[r2SCAN] Zr₂OsCo (R-3m, no. 166), biaxially strained by -1.5% in the (110) plane (remark: not the ground state): electronic DOS in a window of about ±0.4 eV centered on the Fermi energy = 0.510 states/eV per atom, largest single-site spin moment (m_max) = 1.574 Bohr magnetons, strain-induced change in total energy = 7.168 meV per atom, mean in-plane stress (negative in compression) = -4.598 GPa
[r²SCAN+D3(BJ)] C₅₂H₄₆S₄ (P-1, no. 2): computed lowest direct band-gap energy E_dir = 2.037 eV